When CaAgSb (Pnma) is calculated with DFT (LDA), the enthalpy of formation is -0.8 eV per atom.
When the (010) face of orthorhombic TiTaMo4 (Cmmm, no. 65) (film 14.3 angstroms in thickness) is calculated with DFT-r2SCAN, the specific surface energy is 4.1 J m-2.
We ran DFT-PBEsol on the (001) face of triclinic CuCo2As2O8 (P-1, no. 2) (film 18.7 angstroms in thickness) and found that its net magnetic moment μ is 0.5 μ_B/atom.
We ran HISS on the (001) face of tetragonal Au6CuIn2 (P42/mnm, no. 136) (film 6.0 angstroms in thickness) and found that its vacuum work function is 4.5 eV.
When a sheet of SnZnS2 (Cm) (2 layers) is calculated with HSE06+D3 (remark: doubtful), the CBM depth below vacuum is 3.9 eV.
We ran DFT-PBEsol on the (110) surface of Y3ScIn4 (P4/mmm) (10.3 Å film) and found that its density of states within about 0.2 eV of the Fermi energy is 0.842 states/eV per atom.
We ran DFT-PBEsol on a Pb_In center in cubic Ag7In (Fm-3m, no. 225) (substituted fraction x = 1/4) and found that its density of states within about 0.4 eV of the Fermi energy is 0.250 states/eV per atom.
We ran HSE12 on the (11-20) face of rhombohedral TiTa2NbMo4 (R-3m, no. 166) (film 6.8 angstroms in thickness) and found that its vacuum work function is 4.8 eV.
We ran DFT-PBEsol on Br substituting for O (site 1 of 3) in a sheet of AsO2 (1 in 16) (remark: doubtful) and found that its CBM depth below vacuum is 5.9 eV.
When Sb substituting for Si in CdSiN2 (I-42d) (1 in 8) is calculated with DFT-PBEsol, the computed width of the largest electronic gap close to E_F is 1.284 eV and the computed HOMO-LUMO gap is 0.000 eV.
When the (001) surface of CaInF6 (Fm-3m) (4.3 Å film) is calculated with DFT (LDA) (remark: doubtful: it includes the strain energy of another functional's geometry), the specific surface energy is 0.5 J m-2.
We ran DFT-PBEsol on a Ge_Pb center (site 4 of 4) in triclinic Pb4Sn2S3Se3 (P1, no. 1) (substituted fraction x = 1/8) and found that its substitution energy is 0.8 eV.
When orthorhombic HfTi3C4 (Cmce, no. 64) is calculated with PET-OMat-S (machine-learned potential), the transverse wave speed c_T in a polycrystalline solid is 4.540 km s⁻¹ and the elastic-constant Debye temperature T_D is 665.2 K.
We ran DFT-HSE06 on orthorhombic Mg3Ir2Cu (Cmmm, no. 65) and found that its computed E_g is 0.0 eV.
When a Ta_Ti center in cubic TiFe4In (F-43m, no. 216) (substituted fraction x = 1/4) is calculated with DFT-r2SCAN (remark: doubtful), the density of states within about 0.4 eV of the Fermi energy is 0.739 states/eV per atom, the spin polarization near E_F is -27.41 %, the total spin magnetic moment of the cell is 31.03 μ_B and the maximum site-projected spin moment is 2.445 μ_B.
When Au substituting for Si in Co2HfSi2 (I4/mmm) (1 in 10) is calculated with OFR2 (remark: doubtful: it includes the strain energy of another functional's geometry), the substitution energy is 2.5 eV.
We ran PET-OMat-S (machine-learned potential) on an Al_Ge center in monoclinic NaGeSbO5 (C2/c, no. 15) (substituted fraction x = 1/6) and found that its substitution energy is -1.8 eV.
We ran DFT-r2SCAN on a V_Al (q = 0) center in tetragonal AuAlS2 (P42/m, no. 84) (32-atom host supercell, chemical potentials taken from the elemental phases) and found that its E_form is 5.8 eV.
When a Pb_In center (site 3 of 3) in orthorhombic Ba2Ag3In4Ga (C222, no. 21) (substituted fraction x = 1/12) is calculated with DFT-PBEsol, the substitution energy is 0.1 eV.
We ran DFT-PBEsol on a Cd_Pd center in cubic PtPd6Ag (Fm-3m, no. 225) (substituted fraction x = 1/24) and found that its density of states within about 0.4 eV of the Fermi energy is 1.270 states/eV per atom.
When a Pt_Ir center in A15 V3Ir (Pm-3n, no. 223) (12.5% Pt doping) is calculated with vdW-DF-cx, the density of states within about 0.4 eV of the Fermi energy is 0.889 states/eV per atom.
We ran mBEEF on the (010) face of orthorhombic BaRu2O6 (Pbam, no. 55) (film 10.1 angstroms in thickness) (remark: doubtful: it includes the strain energy of another functional's geometry) and found that its specific surface energy is 1.0 J m-2.
We ran DFT-HSE06 on a Sr_i (q = 0) center in tetragonal SrLaAs2O8 (I-4, no. 82) (24-atom host supercell, chemical potentials taken from the elemental phases) (remark: doubtful: it includes the strain energy of another functional's geometry) and found that its E_form is -6.4 eV.
We ran DFT-r2SCAN on a V_H (q = 0) center in a sheet of YHBrI (supercell of 36 atoms) and found that its total spin magnetic moment of the cell is 1 μ_B.
We ran DFT-r2SCAN on hexagonal Mg4IrNiIn2 (P-6m2, no. 187) and found that its a is 4.569 Å and its unit-cell parameter c is 8.348 Å.
We ran DFT-r2SCAN on the (100) face of tetragonal Fe2NiAs (I4/mmm, no. 139) (film 5.2 angstroms in thickness) and found that its density of states within about 0.2 eV of the Fermi energy is 0.630 states/eV per atom, its spin polarization near E_F is -59.25 % and its maximum site-projected spin moment is 3.158 μ_B.
We ran DFT-PBEsol on tetragonal NpSbSe (P4/nmm, no. 129) and found that its a is 4.105 Å and its unit-cell parameter c is 8.439 Å.
We ran DFT-r2SCAN on the (110) surface of Ti4TaCo5 (P4/mmm) (8.2 Å film) (remark: doubtful) and found that its mean NN distance is 2.499 Å, its slab thickness between the outermost nuclei is 6.506 Å and its minimum interatomic distance is 2.384 Å.
We ran DFT-HSE06 on the (111) face of cubic Cu2P (Fm-3m, no. 225) (film 15.6 angstroms in thickness) (remark: doubtful: it includes the strain energy of another functional's geometry) and found that its specific surface energy is 0.7 J m-2.
We ran DFT-HSE06 on a neutral S vacancy in a sheet of Hf3S3Se2Te (36-atom cell) (remark: doubtful) and found that its VBM depth below vacuum is 4.7 eV.
We ran DFT-PBEsol on tetragonal Mn3Co5Ni2 (P4mm, no. 99) (remark: not the ground state) and found that its second-order elastic constant C13 is 194.3 GPa, its second-order elastic constant C33 is 377.1 GPa, its second-order elastic constant C44 is 187.8 GPa, its maximum site-projected spin moment is 1.690 μ_B and its ν (Hill average) is 0.266.
When cubic MnRhCoGe (F-43m, no. 216) is calculated with DFT-PBEsol, the bulk modulus B_0 is 219 GPa.